{"compound": "amorphous SiO2 with 4.1 OH per nm²", "system": "reaction CHO2* + H2O → HCOOH + OH* at a full inhibitor layer of HCOOH (bound by HCOOH + OH* → CHO2* + H2O; 4.1 per nm²), 1.45 nm² cell, gas at 10 Pa", "method": "transition-state theory on HSE06-D3(BJ)//r2SCAN+rVV10", "remark": "r2SCAN+rVV10 missed its lab check on layers' densities and losses; one patch of a glass that a learned potential made; the loss may only thin the layer; the reference surface relaxed to a lower form; the slab has a lower form", "log10 of the net rate per site in s⁻¹, ignoring competing reactions (150 °C)": 0.9, "log10 of the net rate per site in s⁻¹, ignoring competing reactions (250 °C)": 0.7, "log10 of the net rate per site in s⁻¹, ignoring competing reactions (350 °C)": 0.6, "log10 of the net rate per site in s⁻¹, ignoring competing reactions (450 °C)": 0.6}